First-principles data

crystal  space group  method  permittivity at 633 nm (ε1)  permittivity at 633 nm (ε2)
Hf1 Si1 Zr1  P-62m, no. 189  r2SCAN  -1.1  31
Al3 Os1 Sc3 Si2  P-62m, no. 189  r2SCAN  12  22
Nb2RhGa3  P63/mmc  r2SCAN  2.8  20
Ca3 Ge1 Pt3  C2/m, no. 12  r2SCAN  -2.3  13
Co1 Pd1 Ti1 Zr1  P4mm, no. 99  r2SCAN  -1.6  18
Pt1 Zn1 Zr6  I4/mmm, no. 139  r2SCAN  -10  25
LaTaSi3  P63/mmc  r2SCAN  11  21
Ni1 Rh1 Zn3  Cmcm, no. 63  r2SCAN  -5.1  18
Hg1 Na2 Pb1  F-43m, no. 216  r2SCAN  12  33
BaScSi  P4/nmm  r2SCAN  11  14
Ba2 Ga1 N1 Sn1  P21/m, no. 11  r²SCAN+rVV10  6.4  9.0
Ba1 Si2 Zn2  I4/mmm, no. 139  r2SCAN  10  22
Sc2Mg3Zn3  R3m  r2SCAN  -0.87  17
NiZnGa4  I4/mcm  r2SCAN  -7.5  33
Bi1 Ca1 Rh1  Pnma, no. 62  r2SCAN  1.1  8.0
Ca3 Mg4 Sc1  P4/mmm, no. 123  r2SCAN  -5.5  9.3
Ca1 Sb2 Zn1  Pnma, no. 62  r²SCAN+rVV10  9.5  8.8
Ag1 Mg3 Pd2 Y3  P-62m, no. 189  r2SCAN  -9.7  17
Ge1 Sn3 Te4  P4/mmm, no. 123  r²SCAN+rVV10  -30  45
Hf3Nb2B6  Cmmm  r2SCAN  7.5  20
Zr5AgGe3  P63/mcm  r2SCAN  3.3  20
Cu6 I1 Lu1 O8  Fm-3m, no. 225  r2SCAN  4.4  7.3
Ni3 Pt2 Ta2  C2/m, no. 12  r2SCAN  12  23
Ca2 Si4 Y1 Zn4  Immm, no. 71  r2SCAN  8.9  15
Al1 La1 Pd1  P-62m, no. 189  r2SCAN  -0.55  19
As1 Cu5 Pd4  C2/m, no. 12  r2SCAN  -9.0  18
Ca1 Ni4 Zn1  P-6m2, no. 187  r2SCAN  -9.8  20
Ba1 Pb1 Pd1 Tl1  Cmc21, no. 36  r2SCAN  2.0  17
Ni1 Pb3 Pt2 Y3  P-62m, no. 189  r2SCAN  3.8  21
Ni1 Pt1 Ta1 Ti1  P4mm, no. 99  r2SCAN  -0.54  26
In1 Nb1 V4  F-43m, no. 216  r2SCAN  -2.4  25
Ca1 Cu2 Sb2 Sr1  P-3m1, no. 164  r2SCAN  24  17